reaction Ta(N(CH3)2)2(NH)* + H* → Ta(N(CH3)2)(NH)* + HN(CH3)2* on N-terminated ε-TaN(10-11) by rev-vdW-DF2 (remark: the saddle is only one stage's, and another may be higher; DFT didn't follow the whole path) -> stretched Ta-N bond length in the TS geometry (bond breaking) 2.84 Å, length of the forming N-H bond in the transition state 1.05 Å, rigid-slab imaginary frequency at the first-order saddle point, given as a positive number 199 1/cm, q_ads(TS), net Bader charge -0.15 e, zero-point energy correction to the forward activation energy 0.08 eV